Calculated properties

* shorted FeCAP made of (001)-oriented Pca21 ZrO2 and (111)-oriented, titanium-terminated TiN electrodes, 8 cation planes thick, rock-salt TiN strained to fit the film, abrupt single-domain model, polarization counted from cubic fluorite, with 1/2 N added for each outermost cation at its top interface, at the top electrode: r2SCAN+rVV10 (remark: this method missed its lab check; a band edge is near the Fermi level in r2SCAN+rVV10, so carriers may spill into the film; includes any change in the interface's bonding) effective screening length 0.040 Å
* a shorted capacitor of tetragonal (P4mm) PbZr0.5Ti0.5O3 (001) between Cr(001) electrodes, 16 cation planes thick, ending in (Zr,Ti)O2 below and PbO above, ordered alloy, bcc Cr strained to fit the film, abrupt single-domain model, at the top electrode: r2SCAN+rVV10 (remark: this method missed its lab check; sensitive to spin; carriers spilled into the film in r2SCAN+rVV10, so barriers and fields reflect a pinned band edge, not the interface; includes any change in the interface's bonding) effective screening length -0.011 Å